interfacial diffusion of Au at the Rh(111)/α-quartz SiO2(0001) coincidence interface with O termination, near-coincidence 13:4 cell, rotated through 13.9°, SiO2 layer under -1.5% and -1.5% in-plane strain by DFT (PBEsol) (remark: the same calculation in r2SCAN missed its lab check; an idealized interface) -> substitutional Au energy relative to the most stable Au site there 0.00 eV, ΔE(Au_Rh–V_Rh) vs. the lowest-energy Au configuration there 0.33 eV, interstitial or interstitialcy Au defect energy, with the most stable Au state there as zero 1.37 eV